PET-OMat-S (machine-learned potential) run on InCuNiSn [#216] finished: frequency of the lowest Γ-point optical mode (negative values denote imaginary frequencies) = -42.25 cm-1
GGA-PBEsol run on cubic CaMoO3, under an applied pressure of 3 GPa finished: frequency of the lowest Γ-point optical mode (negative values denote imaginary frequencies) = 27.32 cm-1
SevenNet-l3i5+D3(BJ) (machine-learned potential) run on wurtzite InN [P63mc], +3% biaxial strain in the (10-10) plane, other dimensions held finished: frequency of the lowest Γ-point optical mode (negative values denote imaginary frequencies) = 84.72 cm-1
PET-OMat-S+D3(BJ) (machine-learned potential) run on In3GaSe3S [#156], under an applied pressure of 4 GPa finished: frequency of the lowest Γ-point optical mode (negative values denote imaginary frequencies) = 29.03 cm-1
PET-OMAD-S (machine-learned potential) run on Sn2Zn2Se3Te [#123] finished: frequency of the lowest Γ-point optical mode (negative values denote imaginary frequencies) = -71.36 cm-1
SevenNet-0 (machine-learned potential) run on PbSiF6 [R-3] finished: frequency of the lowest Γ-point optical mode (negative values denote imaginary frequencies) = 83.23 cm-1
MACE-MPA-0 (machine-learned potential) run on Sc2TiFeO6 [Amm2] finished: frequency of the lowest Γ-point optical mode (negative values denote imaginary frequencies) = 85.45 cm-1
GGA-PBEsol run on NaCuS [#129], +3% biaxial strain in (001), no Poisson relaxation finished: frequency of the lowest Γ-point optical mode (negative values denote imaginary frequencies) = 66.34 cm-1